First-principles data

* La5Sc3Sb8 (space group #166): PET-OMAD-S+D3(BJ) (machine-learned potential) elastic stiffness c44 47.87 GPa, Voigt-Reuss-Hill Poisson ratio ν_VRH 0.357, polycrystalline longitudinal elastic wave velocity vl 3.584 km/s, polycrystalline transverse sound velocity 1.689 km/s, Debye temperature derived from elastic moduli 184.3 K